Computed values

compound	symmetry	system	functional	remark	result
reaction HCOOH* → HCO* + OH* on Ru(0001) precovered with 2.5 acac per nm²	-	1.59 nm² cell, acac: acetylacetonate	RPBE//rev-vdW-DF2	not checked against measurements; an adsorbed state may be short-lived	ΔE_rxn (species adsorbed separately) -0.73 eV
cubic CSi	F-43m	substitutional B on the C site at the Si core of the Lomer edge dislocation, Burgers vector 1/2⟨110⟩, line along ⟨110⟩, glide plane (001), core structure: 5/7 ring, one defect per 12.3 Å of line	HSE06 on r2SCAN geometries	not checked against measurements; the crystal between the cell's cores is strongly sheared	equilibrium charge state q at the dislocation core for EF = E_VBM + Eg/2 -1 e; lowest-formation-energy charge state in the bulk crystal, EF at midgap -1 e; Fermi level above the bulk VBM at which the defect at the core changes between charge states +1 and 0 0.42 eV; Fermi level above the bulk VBM at which the defect at the core changes between charge states 0 and -1 1.02 eV; ε(+1/0) − E_VBM in the bulk 0.13 eV; ε(0/-1) − E_VBM in the bulk 0.67 eV
pristine Al(111)	-	N atom (bonded to 2 C, and to Al of the surface; one of 2 alike) of intact adsorbed Sn(NMe2)4, adsorbed at a surface density of 0.91 × 10¹⁴ per cm²	r2SCAN on r2SCAN+rVV10 geometries	partly dissociated, with a bond stretched by over 18%; at best metastable, as a reacted form is lower	net Bader charge of the nitrogen atom in the ground state -1.42 e; Bader charge on N in the core-hole state, including the charge of the hole -1.30 e; core-hole-induced increase in the adsorbate's Bader electron count (overestimates CT) 0.54
amorphous 2:1:2 indium-gallium-zinc oxide	-	Ga atom (bonded to 4 O and 1 H; to 4 O without the defect; 1.92 Å from the defect) at interstitial H (charge -1; as H on metal; nearest metals Ga at 1.6 Å, Ga at 1.9 Å, Zn at 3.1 Å, In at 3.1 Å and Ga at 3.4 Å)	r2SCAN	such values missed their lab check; a learned potential made the glass; usually not the lowest form at this charge; includes a lasting rearrangement of the glass	NQCC C_Q for Ga-71 -20.8 MHz; quadrupolar asymmetry 0.12
InGaZnO4 (amorphous, low density, 5.53 g/cm³)	-	H atom (neighbours Ga at 1.66 Å (which has 3 O), Zn at 1.83 Å (3 O); nearest O at 2.65 and 2.75 Å) at an O vacancy holding one H (charge 0; as H on metal; the missing O was bonded to 1 In, 1 Ga and 1 Zn; nearest metals Ga at 1.7 Å, Zn at 2.2 Å, In at 2.6 Å, Zn at 3.1 Å and Zn at 3.5 Å)	LAK on r2SCAN geometries	not checked against measurements; a learned potential made the glass; this form is never the stable one in HSE06	¹H isotropic hyperfine coupling constant 25.3 MHz; smallest-magnitude principal value of the ¹H hyperfine tensor 22.7 MHz; intermediate-magnitude principal value of the ¹H hyperfine tensor 23.1 MHz; A_max(¹H) (hyperfine principal value of largest magnitude) 30.0 MHz
H2O2-mediated Al-N cleavage of cluster Al(NH2)2(NH3)-NHAl(NH2)2(NH3) (modelling AlN) in aqueous solution, O-O bond kept	-	3 additional explicit H₂O, etchant at 1 mol L⁻¹, path starting with binding of the new group at the metal center	LC-ωPBE-D3(BJ)/SMD//B3LYP-D4	this method missed its lab check; the metal has fewer neighbors than in many solids, so may react far more easily than its film; the metal may hold too few waters; ωB97M-V's barriers on metals are below measured ones; forms with a further bridge, which can be much lower, were left out	Gibbs free energy of activation ΔG‡ at 25 °C for the greatest climb from the reactants or any previously reached minimum (whether or not on the path) 56.5 kJ mol⁻¹; lg(k/s⁻¹) per bond from Eyring theory at 25 °C and c(etchant) = 1 mol/L 2.9
cuprite Cu2O	-	Cl_O-Cl_O associate, ground-state configuration in each charge state	r2SCAN	the supercell may bias an open shell's anisotropy; not checked against measurements	min. slope of formation energy vs. (001) biaxial tensile strain across orientational variants of the defect, q = +1, EF = VBM -21 meV/%; biaxial strain coefficient of the defect formation energy ((001) plane, tensile positive), highest value over all orientations, charge state +1, Fermi energy at the valence-band edge -13 meV/%; dE_f/dε for uniaxial stress ∥ [110] (ε > 0 in tension, q = +1, EF = E_VBM, min. over orientations) -58 meV/%; maximum strain derivative of the defect formation energy over orientations, uniaxial tension along [110], charge state +1, Fermi level at the VBM 49 meV/%
surface-fluorinated β-Ga2O3(010), 11.6 F nm⁻²	-	ligand transfer F* + SiF3Cl → Cl* + SiF4, which hands Cl to a top Ga atom (originally bonded to 3 F and 2 O), lateral cell area of 1.37 nm²	HSE06-D3(BJ)//r2SCAN+rVV10	r2SCAN+rVV10 missed its lab check on barriers; the barrier may be largely the molecule's release from another site; the surface is metastable, as it has a lower form	activation energy Ea, referenced to the adsorbed state 0.48 eV; relative energy of the transition state, with the separated reactants as zero -0.30 eV; barrier for the reverse step, starting from the adsorbed products 0.19 eV
bare Mo(110) surface	-	band of the rock of CH2 bonded to C and three Mo (one mode per cell) at the reacting site after the step ZnEt2 → ZnEt* + Et*, lateral cell size 1.1 nm²	r2SCAN+rVV10	not checked against measurements; the product may have lower forms	out-of-plane IR intensity per cell 0.0 km/mol
R3m-structured InGaZnO4 with 4.9×10²⁰ Si atoms per cubic centimeter in place of 4% of its Zn atoms	-	Ga and Zn ordered into separate layers, periodic C1h impurity centers in the neutral charge state, lattice vectors from r2SCAN before doping, SOC off	TASK on r2SCAN geometries	the same calculation in HSE06 missed its lab check	rigid-band blue shift of the absorption edge of the undoped host at the same electron density 1.058 eV; optical effective mass of the undoped host in the rigid-band approximation at the same electron concentration 0.424 m0; unscreened plasma energy of the undoped host in the rigid-band approximation at the same electron concentration 1.79 eV
aqueous conversion of [MoO(C3H2O4)(H2O)3] (distorted octahedral, singlet, ligand bound by 2 carboxyl O) to [MoO(C3H2O4)(H2O)2] (square pyramidal, singlet, ligand bound by 2 carboxyl O)	-	balanced by liquid water; ligand, in any protonation state: malonate	r2SCAN-D4/SMD//B3LYP-D4 with no outer waters	not checked against measurements	standard Gibbs free energy change at 25 °C 5.4 kJ mol⁻¹
H3O⁺-mediated Si–Ge bond hydrolysis in Si(GeH3)2(OH)–GeH3 (SiGe cluster model) in aqueous solution	-	with 3 extra water molecules treated explicitly, 1 mol L⁻¹ etchant, direct pathway involving no adduct	ωB97M-V/SMD//B3LYP-D4	this method missed its lab check; probably too high, as the hydronium must stay beside the bond	Gibbs free energy of the reactant complex relative to the separated reactants at 25 °C 31.1 kJ mol⁻¹; TS1 Gibbs energy at 25 °C referenced to the separated reactants (silicon–oxygen bond formation, silicon–germanium bond cleavage and hydrogen transfer) 138.9 kJ mol⁻¹; intermediate free energy referenced to the free reactants (bond broken, entering group bonded to the centre, 25 °C) 121.6 kJ mol⁻¹; ΔG‡ of TS2 (3 H transfers) measured from the separated reactants at 25 °C 125.2 kJ mol⁻¹; Gibbs free energy of the product complex relative to the separated reactants at 25 °C -35.9 kJ mol⁻¹